DFT results

the aqueous oxidation of the Si-As bond of SiF3-AsH2 (a cluster model of arsenic-doped silicon) by HO2⁻, 3 further explicit waters, etchant at 1 mol/L, multistep oxidation by LC-ωPBE-D3(BJ)/SMD//B3LYP-D4 (remark: this method missed its lab check; no saddle was found, so a constrained structure stands in for it; in ωB97M-V/SMD it lies below a neighboring minimum, so is no barrier from that side) => Gibbs energy of the first transition state relative to the separated reactants (Si-O forms, 25 °C) 23.2 kJ/mol
dissociation of SiH4* into SiH3* and H* on the Si-terminated C54 TiSi2(111) surface precovered with 15.4 F atoms/nm², 1.36 nm² cell by harmonic transition-state theory on optB88-vdW//rev-vdW-DF2 (remark: the same calculation in rev-vdW-DF2 missed its lab check on clean surfaces' barriers; the surface itself rearranges; the layer rearranges into a lower form than its reference; the layer has a lower arrangement that the search missed; counts from the reactant's rearranged layer; may include a further rebuilding of the surface; the barrier may be too low, as DFT didn't follow the whole path) => log10 of the forward rate constant in s⁻¹ (200 °C) -4.0, log10 of the forward rate constant in s⁻¹ (300 °C) -1.4, log10 of the forward rate constant in s⁻¹ (400 °C) 0.5
HCHO adsorbed on Ru(0001) precovered with 1.9 chd per nm², 1.59 nm² cell, chd: 1,3-cyclohexadiene by rev-vdW-DF2 (remark: this method missed its lab check on clean surfaces) => adsorption energy (negative if bound) -1.43 eV
reaction Ir(MeCp)(cod)* + O* → Ir(cyclo[CH2CH2CHCHCH2CHCHCH])(MeCp)* + OH* on Ir(100), cod: 1,5-cyclooctadiene by r²SCAN+rVV10//rev-vdW-DF2 (remark: this method puts whole depositions too far uphill; an adsorbate's ring lies on the surface, and has nearly left its metal; close to its periodic image, so may depend on the cell's size) => reaction energy (each species adsorbed separately) -3.95 eV
GaAs(110) fully covered by OH on the top Ga sites and H on the top As sites, one per site, reaction O-H* + InMe3 → O-InMe2* + CH4 (first ligand exchange), 1.35 nm² cell by transition-state theory on rev-vdW-DF2//r²SCAN+rVV10 (remark: r2SCAN+rVV10 missed its lab check on barriers) => log10 of the rate constant of crossing the barrier in s⁻¹ (from the adsorbed state, 300 °C) 7.8, log10 of the rate constant of crossing the barrier in s⁻¹ (from the adsorbed state, 400 °C) 8.5
dissociation of Si2Cl6* into SiCl2SiCl3* and Cl* on the Si-terminated Mo3Si(110) surface precovered with 8.9 Si atoms/nm², 1.35 nm² cell by rev-vdW-DF2 (remark: this method missed its lab check on clean surfaces' barriers; the saddle is mainly another motion than the bond's breaking; it binds differently on the clean surface; the clean surface's value is doubtful) => energy of the transition state less that on the clean surface, both relative to the gas 0.53 eV
diamond-cubic germanium [Fd-3m], complex formed by an interstitial O atom and substitutional N (O_i–N_Ge), at the measured lattice, charge 0, spin 1/2, about C1 symmetry, nucleus: Ge with 3 Ge at 2.45 Å, with the most spin by DD-PBE0 on HSE06 geometries => net spin on the atom (in its Voronoi cell) 0.399 electrons
m-hafnium oxide, substitutional Se on the O site (SeO), charge -1, spin 1/2, on the O site with 3 Hf at a mean 2.08 Å, about C1 symmetry, nucleus: Hf with 7 O at 2.05 to 2.27 Å, 3.09 Å from the atom with the most spin by DFT-HSE06 (remark: hardly checked against measurements for such a metal; the orbital term is left out, and may be large; the isotropic part lacks core polarization) => isotropic ¹⁷⁷Hf hyperfine coupling a -22.2 MHz, axial ¹⁷⁷Hf hyperfine coupling b (A∥ = a + 2b) 5.99 MHz
amorphous In-Ga-Zn-O (In:Ga:Zn = 1:1:2), O atom (bonded to 1 In, 1 Ga and 1 Zn; 3.04 Å from the defect) at interstitial H (charge -1; as H on metal; nearest metals Zn at 1.7 Å, In at 2.0 Å, In at 2.8 Å, Zn at 3.1 Å and Ga at 3.4 Å) by DFT-r2SCAN (remark: not checked against measurements; a learned potential made the glass; usually not the lowest form at this charge; without the cell's charged background, about 0.2 eV higher per unit of positive charge; with the core hole its sign may differ) => initial-state O 1s binding-energy shift (relative to its element's mean in the defect-free film) -0.50 eV, initial-state O 1s binding-energy shift (relative to the same atom without the defect) -0.17 eV
amorphous In-Ga-Zn oxide (In:Ga:Zn = 3:2:1), In atom (bonded to 5 O at 2.08 to 2.28 Å), defect-free, quenched sample 3 by HSE06 on r²SCAN geometries (remark: such values missed their lab check, which had only other elements; a learned potential made the glass; the sign means little, as η is near 1) => quadrupole coupling C_Q of ¹¹⁵In -106 MHz
reaction HCl* → Cl* + H* on Ru/Si-terminated CsCl-type RuSi(110) precovered with 8.2 Cl per nm², 0.97 nm² cell by harmonic transition-state theory on optB88-vdW//rev-vdW-DF2 (remark: the same calculation in rev-vdW-DF2 missed its lab check on clean surfaces' barriers; the surface itself rearranges; the layer has a lower arrangement that the search missed; the layer rearranges into a higher form than its reference, and a lower one may exist; the search may have missed a lower arrangement of the layer) => log10 of the forward rate constant in s⁻¹ (200 °C) 6.1, log10 of the forward rate constant in s⁻¹ (300 °C) 7.0, log10 of the forward rate constant in s⁻¹ (400 °C) 7.7
amorphous In-Ga-Zn-O (In:Ga:Zn = 2:3:1), O atom (neighbours Ga at 1.90 Å (which has 4 O), Zn at 2.03 Å (4 O), In at 2.08 Å (4 O), In at 2.41 Å (5 O); 2.58 Å from the defect) at an O vacancy (charge +2; the missing O was bonded to 4 In; nearest metals In at 2.0 Å, In at 2.3 Å, In at 2.3 Å, In at 2.4 Å and Ga at 3.8 Å) by LAK ΔSCF on r²SCAN geometries (remark: not checked against measurements; a learned potential made the glass; includes a lasting rearrangement of the glass; without the cell's charged background, about 0.2 eV higher per unit of positive charge) => core-level O 1s binding-energy shift (relative to its element's mean in the defect-free film) 0.79 eV